Simulation summary

Task: estimate the r²SCAN result for Pd2Pt6In [Imm2, No. 44].
Answer: formation energy -0.23 eV per atom

Q: What does DFT-LDA give for Hf2In2C [R-3m] (+3% biaxial strain in the (0001) plane)?
A: The density of states within about 0.2 eV of the Fermi level is 0.391 states/eV per atom.

Q: What does MACE-MPA-0 (machine-learned potential) give for Hf4VCN4 [I4mm, No. 107]?
A: The formation energy is -1.53 eV per atom.

Q: What does DFT-LDA give for beta-zirconium monosilicide [Cmcm, No. 63]?
A: The computed band gap is 0.00 eV.
Experimentally, ZrSi (phase not stated) has a band gap of 0 eV (metallic, no gap).

Task: estimate the HSE result for HfTiAg10 [I4/mmm] (+1% uniaxial strain along [001], other dimensions held).
Answer: computed band gap 0.00 eV

Q: What does PET-OMat-S (machine-learned potential) give for Fe3CoNi12 [P4/mmm]?
A: The elastic constant C44 is 131.8 GPa, the Poisson's ratio (Hill average) is 0.262, the longitudinal speed of sound in a polycrystal is 5.755 km/s, the transverse speed of sound in a polycrystal is 3.269 km/s and the elastic Debye temperature is 487.2 K.

Task: estimate the PET-OMat-S (machine-learned potential) result for Ru3Al2Co7 [P3m1].
Answer: bulk modulus 186 GPa

Task: estimate the HISS result for Au3Ag [Pmm2, No. 25].
Answer: mean Fermi velocity 14.05 10⁵ m/s

Task: estimate the AM05 result for MoRu4Al3 [P4/mmm, No. 123].
Answer: density of states within about 0.2 eV of the Fermi level 0.431 states/eV per atom

Q: What does mBEEF give for Cs4BeAs2 [R-3m, No. 166]?
A: The mean electron effective mass is 0.36 electron masses.

Task: estimate the HSE06+D3 result for C4H16B5NO11 [P1] (-1.5% biaxial strain in the (001) plane).
Answer: computed smallest direct gap 7.260 eV

Task: estimate the DFT-LDA result for KNaSr2Cl6 [R3, No. 146] (-2.4% (10-10) biaxial strain, out-of-plane dimension fixed) (remark: doubtful).
Answer: hole mass (harmonic mean over directions) 1.504 m_e